Calculated properties

formula	space group	system	expt.	functional	remark	result
SnSi4C	Cm, #8	biaxially strained by -2.25% in the (010) plane, cell otherwise fixed	-	DFT-PBE	-	energy relative to the unstrained structure 14.11 meV per atom; mean in-plane normal stress in the tension-positive convention -5.279 GPa
Na2Bi2Se3S	Imm2, #44	-	-	DFT (LDA)	-	average volume per atom 24.4 A^3/atom
AlBN2	Pmmn, #59	at 2 GPa	-	rev-vdW-DF2	without LO-TO splitting	highest optical phonon frequency at Γ 1225 cm-1
Au4CoIn2Sn	Pmm2, #25	-	-	DFT-PBE	-	E_f 0.07 eV/atom
CuCo3	R-3m, #166	-	-	DFT-PBE	-	mass density 8.957 g/cm3; mean nearest-neighbor separation 2.473 Å; unit-cell parameter a 2.496 Å; lattice constant c 24.78 Å; average nearest-neighbor distance at the 12-coordinate Cu site 2.534 Å
SnCuO2	P4mm, #99	-	-	PBE+D3(BJ)	-	average volume per atom 15.3 A^3/atom
CsTlCl3	Fm-3m	-	-	DFT-r2SCAN	-	E_f -1.55 eV/atom
RbF	P63/mmc	-	RbF (rock salt, Fm-3m): transverse speed of sound 1.82 km/s (polycrystal); RbF (rocksalt, Fm-3m): Debye temperature 222 K (from elastic constants, zero-temperature value from experimental elastic constants)	DFT-PBE	-	speed of sound (shear waves, polycrystal) 1.384 km s⁻¹; Debye temperature derived from elastic moduli 152.0 K
ThPtPb	P-62m, #189	-	-	PET-OMat-S (machine-learned potential)	-	E_f -0.77 eV/atom
Nb7Mn6B2C6	P6/m	-	-	DFT-PBE	-	magnetization M 0.00 μB/atom
WSSe	P-6m2, #187	-	-	LDA+SOC	doubtful	hole conductivity effective mass (directional harmonic mean) 0.552 m₀
TiSi	Fm-3m, #225	-	-	TPSS	doubtful: it includes the strain energy of another functional's geometry	energy relative to the Cmmm phase 134.2 meV per atom